Formula  Space group  System  Method  Remark  Result
epsilon1-Cu3Ge  Pmmn  -  DFT (r2SCAN)  -  G-modulus 52 GPa; Young's modulus 139 GPa
MgCoSb2  P3  -  r2SCAN+rVV10  -  mean atomic volume 23.2 Å³/atom
NiCoMnMo4B7N7S8Cl6  P3  -  r2SCAN+rVV10  -  enthalpy of formation -1.20 eV/atom
VSr2O4F  Pc  -  DFT (r2SCAN)  -  mean atomic volume 15.5 Å³/atom
Sc4MgPbK6S12  P2/m  (131) facet  DFT (r2SCAN)  -  specific surface energy 0.33 J/m^2
MgMo2O4  Fd-3m  -  DFT (r2SCAN)  -  density ρ 5.73 g/cm³; energy above the lowest-energy combination of other phases 185 meV atom⁻¹; E_coh 5.55 eV/atom
VBaC  P4/nmm  -  DFT (r2SCAN)  the magnetic order is undecided  highest magnetic moment on any atom 0.10 μ_B; J_s 0.00 T; modulus of the electron spin polarization P(E_F) 4 %
CeCsSiSe4  P2_12_12_1  -  hybrid DFT (HSE06)  -  calculated energy band gap 3.07 eV